First-principles data

PbLa2S4 (Pnma, orthorhombic); r2SCAN+rVV10; ΔH_f: -1.93 eV per atom
RbScF4 (P4/mmm, tetragonal); r2SCAN+rVV10; ΔH_f: -3.88 eV per atom
Au2InGa2 (P63/mmc); r2SCAN; ΔH_f: -0.27 eV per atom
BaCO3 (R3m); optB86b-vdW; ΔH_f: -2.40 eV per atom; vs expt.: BaCO3 (witherite, Pnma): formation enthalpy = -1213 kJ/mol (298 K)
RaSrMg2S4 (Cm, monoclinic); r2SCAN+rVV10; ΔH_f: -1.99 eV per atom
LiRu3Al4 (P4/mmm); r2SCAN; ΔH_f: -0.61 eV per atom
RhPtZn2 (Fm-3m, cubic); r2SCAN; ΔH_f: -0.58 eV per atom
NaAuBi (F-43m); r2SCAN; ΔH_f: -0.31 eV per atom
Na2(NO2)(NO3) (P1, triclinic); PBEsol; ΔH_f: -0.98 eV per atom
Pb2SbCl (P63/mmc); r2SCAN+rVV10; ΔH_f: -0.55 eV per atom
cubic BAs; r2SCAN; ΔH_f: -0.10 eV per atom
Li2Si2O5 (Pbcn, orthorhombic); r2SCAN; ΔH_f: -2.83 eV per atom; vs expt.: Li2Si2O5 (phase not stated): formation enthalpy = -2560.9 kJ/mol (single crystal, 298.15 K, solution calorimetry)
Li6Hg (R-3); r2SCAN; ΔH_f: -0.17 eV per atom
KLiBeF4 (R3); r2SCAN+rVV10; ΔH_f: -3.33 eV per atom
TlTaCl6 (P-1, triclinic); r2SCAN+rVV10; ΔH_f: -1.57 eV per atom
RbKPdP2 (Cmcm, orthorhombic); r2SCAN+rVV10; ΔH_f: -0.64 eV per atom
K3TlF4 (Pm-3m, cubic); HSE06; ΔH_f: -2.51 eV per atom
SrAlGe (P-6m2, hexagonal); r2SCAN; ΔH_f: -0.56 eV per atom
NdPaO4 (P4/mmm, tetragonal); r2SCAN; ΔH_f: -3.93 eV per atom
Pd3HgTlSe2 (R-3m); r2SCAN; ΔH_f: -0.36 eV per atom
Tl2Se3(PF6)2 (P-1); r2SCAN+rVV10; ΔH_f: -2.28 eV per atom
Na4InBr5 (I4/m, tetragonal); vdW-DF-cx; ΔH_f: -1.40 eV per atom
Ti3PdO (Pm-3m, cubic); r2SCAN; ΔH_f: -1.39 eV per atom
SnHPO3 (Cc, monoclinic); r2SCAN+rVV10; ΔH_f: -1.67 eV per atom
SrGa8 (I4/mmm, tetragonal); PBEsol; ΔH_f: -0.17 eV per atom
Na3Cu3P2 (R-3m, rhombohedral); r2SCAN; ΔH_f: -0.41 eV per atom
Y2Rh3GeH2 (R-3m, rhombohedral); r2SCAN; ΔH_f: -0.68 eV per atom
Tl4PbTe3 (I4/mcm, tetragonal); r2SCAN+rVV10; ΔH_f: -0.40 eV per atom
BiSbO3 (P4_1, tetragonal); PBEsol; ΔH_f: -1.29 eV per atom
Rb2PtZn (P-3m1, trigonal); r2SCAN+rVV10; ΔH_f: -0.10 eV per atom
NiAl5 (I4/mcm, tetragonal); r2SCAN; ΔH_f: -0.25 eV per atom
ReAlSi (I4mm, tetragonal); r2SCAN; ΔH_f: -0.51 eV per atom